Compound; System; Theory; Remark; Result
amorphous SiO2 with 4.1 OH per nm²; "reaction O-H* + RuCpEt(CO)2 → O-Ru(C5H5)(CO)2* + C2H6 (RuCpEt(CO)2 = dicarbonyl(cyclopentadienyl)(ethyl)ruthenium) at a full inhibitor layer of acetic acid (bound by AcOH + OH* → C2H3O2* + H2O; 3.4 per nm²), 1.45 nm² cell"; rev-vdW-DF2//r2SCAN+rVV10; "not checked against measurements; a spectator ligand has slipped on or left its metal; one patch of a glass that a learned potential made; the slab has a lower form"; reaction energy with the products still adsorbed, referenced to the separated reactants 0.67 eV
Cl-terminated monoclinic HfO2(-111) (2.3 terminal and 6.9 bridging Cl nm⁻²); reaction Cl* + Hf(MeCp)2Me(OMe) → Me* + Hf(MeCp)2Cl(OMe) (Hf(MeCp)2Me(OMe) = methoxo(methyl)bis(methylcyclopentadienyl)hafnium), 1.31 nm² supercell; r2SCAN+rVV10; includes the strain of a crowded layer; "Bader atomic charge of the Cl atom taking part in the reaction, at the transition state -0.70 e; Bader atomic charge of the C atom taking part in the reaction, at the transition state -0.48 e"
clean (100) surface of TiN; "reaction LaCp3 → C15H14La* + H* (by C-H scission, on the surface's metal atoms; LaCp3 = tris(cyclopentadienyl)lanthanum) at a full inhibitor layer of aniline (bound by aniline → C6H6N* + ½ H2; 4.5 per nm²), less one molecule per cell,, cell footprint 1.78 nm², gas pressure set to 10 Pa"; transition-state theory on r2SCAN+rVV10; "not checked against measurements; other bonds change too; with estimated vibrations"; log10(k_rev/s⁻¹) at 250 °C 12.7
amorphous Al2O3 with 7.2 OH per nm²; "reaction O-H* + InCp → O-In* + CpH (InCp = (cyclopentadienyl)indium) at a full inhibitor layer of aniline (bound by aniline + OH* → C6H6N* + H2O; 4.5 per nm²), 1.11 nm² cell, gas at 10 Pa"; transition-state theory on rev-vdW-DF2//r2SCAN+rVV10; "not checked against measurements; one patch of a glass that a learned potential made; the slab has a lower form; with estimated vibrations"; "log10 of the net rate per site in s⁻¹ at 150 °C, for this reaction in the absence of competing ones -21.0; log10 of the net rate per site in s⁻¹ at 250 °C, for this reaction in the absence of competing ones -16.9; log10 of the net rate per site in s⁻¹ at 350 °C, for this reaction in the absence of competing ones -14.1"